First-principles data

According to HSE12s+SOC, a thin film exposing the (110) face of ScPt2In (roughly 7 angstroms thick) has a calculated E_g of 0.00 eV.
At the DFT-r2SCAN level, SnCoGe in F-43m shows an a-axis length of 5.891 Å.
According to DFT (LDA), neutral v_Sb in Ga3AlP3Sb in #160 (32-site supercell) (remark: doubtful) has a net spin magnetization integrated over the cell of 0.913 μB and a max. atomic spin moment m_s of 0.199 μB.
At the PBEsol+DMFT level, Fe2B in #140 shows a max. long-lived d moment (PM state) of 0.872 μB and a highest instantaneous on-site magnetic moment of the d electrons of 1.931 μB.
At the PBEsol+SOC level, UPt in #63 (remark: doubtful) shows a DOS within ~0.2 eV of E_F of 2.437 states/eV per atom.
According to MACE-MPA-0 (machine-learned potential), the (001) face of LaTiO3 in #12 (11.7 Å thick) has a surface energy γ of 0.89 J/m^2.
According to DFT-r2SCAN, the (010) surface of Si2GeSn in Fmm2 (14.5 Å film, hydrogen-capped) has a valence band maximum below the vacuum level of 4.36 eV.
At the DFT-HSE06 level, a neutral Sn vacancy (site 2 of 2) in a sheet of SnBiSbTe4 (28-atom cell, from the pure elements) (remark: doubtful: it includes the strain energy of another functional's geometry) shows a formation energy E_f of 1.46 eV.
At the HISS level, Fe_Ru in Ru3Ir in #194 (on 1 of 18 sublattice sites) shows a DOS within ~0.4 eV of E_F of 0.564 states/eV per atom, a degree of spin polarisation around E_F of 0.23 %, a net spin magnetization integrated over the cell of 2.074 μB and a max. atomic spin moment m_s of 3.693 μB.
According to optB86b-vdW, TaCo5Al4 in #123 has a DOS within ~0.2 eV of E_F of 0.396 states/eV per atom.
According to DFT-r2SCAN, BaFeNiP2O8 in #146 has a mass density of 4.654 g/cm³, an average nearest-neighbour interatomic distance of 1.722 Å, an a-axis length of 4.833 Å, a length of lattice vector c of 23.38 Å, an average bond length from Fe to its 6 closest atoms of 2.103 Å and an average bond length from Ni to its 6 closest atoms of 2.076 Å.
According to WC, the (001) surface of Ru2Si in C2/m (21.7 Å film) has a work function φ of 4.55 eV.
According to BLYP, the (110) face of NbNiAl2 in #123 (4.0 Å thick) (remark: doubtful: it includes the strain energy of another functional's geometry) has a surface energy γ of 1.12 J/m^2.
According to DFT-PBEsol, Pb_Mn in Rb2MnF5 in #123 (on 1 of 4 sublattice sites) has a substitution energy of 2.07 eV.
At the DFT-PBEsol level, the (11-20) face of V2IrC in #194 (5.6 Å thick) shows a surface energy γ of 3.51 J/m^2.
At the vdW-DF-cx level, Nb2CuZn3 in #194 shows a DOS within ~0.4 eV of E_F of 0.861 states/eV per atom.
According to SevenNet-0+D3(BJ) (machine-learned potential), the (001) face of YSeO3F in #14 (3.5 Å thick) has a surface energy γ of 0.48 J/m^2.
According to DFT-r2SCAN, neutral v_Si (site 2 of 5) in GeSi2 in #115 (48-site supercell) has a mean outward NN displacement Δr around the defect of -0.104 Å and a largest displacement magnitude among host-lattice atoms of 0.212 Å.
At the SevenNet-0+D3(BJ) (machine-learned potential) level, a neutral Se vacancy (site 2 of 3) in HgZn5S3Se3 in Pmm2 (24-atom cell, from the pure elements) shows a formation energy E_f of 3.28 eV.
According to r2SCAN0, S substituting for O (2-fold site) in NaInGe2O6 in C2/c (1 in 24) (remark: doubtful: the cell isn't fully relaxed) has a calculated largest gap near E_F of 4.902 eV and a calculated HOMO-LUMO gap of 4.902 eV.
According to r2SCAN+D3(BJ), the (010) face of La3Ir3Ga2 in #63 (11.8 Å thick) has a work function φ of 2.90 eV.
According to DFT-r2SCAN, the (111) face of L12 Fe3Ni in #221 (4.0 Å thick) (remark: doubtful: it includes the strain energy of another functional's geometry) has a surface energy γ of 2.16 J/m^2.
At the MACE-MPA-0 (machine-learned potential) level, Cu2HgGeS3Se in Cm shows a mean atomic volume of 21.4 Å^3/atom.
At the HISS level, the (110) face of V4W3Cr in #123 (6.4 Å thick) shows a work function φ of 5.04 eV.
According to DFT-HSE06, the (110) face of Y5RhAu4 in #123 (10.0 Å thick) (remark: doubtful: it includes the strain energy of another functional's geometry) has a surface energy γ of 1.03 J/m^2.
According to r2SCAN+rVV10, SrThBr6 in #51 (remark: doubtful: it includes the strain energy of another functional's geometry) has a formation enthalpy of -2.35 eV atom⁻¹.
According to DFT-PBEsol, the (11-20) face of Mg2Pd3Sn3 in #193 (7.9 Å thick) has a surface energy γ of 1.22 J/m^2.
According to r2SCAN+D3(BJ), a neutral In vacancy (site 5 of 6) in ScIn6GaN8 in Pm (32-atom cell, from the pure elements) (remark: doubtful: it includes the strain energy of another functional's geometry) has a formation energy E_f of 6.66 eV.
At the r2SCAN+SOC level, neutral v_Al (6-fold site) in Ir2Al3 in #164 (45-site supercell) shows a DOS within ~0.4 eV of E_F of 0.458 states/eV per atom.
According to DFT-r2SCAN, the (110) face of Ca2ZnGa6 in #12 (10.1 Å thick) (remark: doubtful: the cells may differ in a second way, such as a distortion that only some of them made, so their differences needn't come from the stated change) has a slab thickness between the outermost nuclei of 8.658 Å.
According to DFT-HSE06, a neutral Ti vacancy (site 2 of 3) in HfNbTi3C5 in I4mm (50-atom cell, from the pure elements) (remark: doubtful: it includes the strain energy of another functional's geometry) has a formation energy E_f of 9.47 eV.
At the DFT-PBEsol level, the (110) face of CdSiN2 in #122 (6.7 Å thick) shows a surface energy γ of 1.93 J/m^2.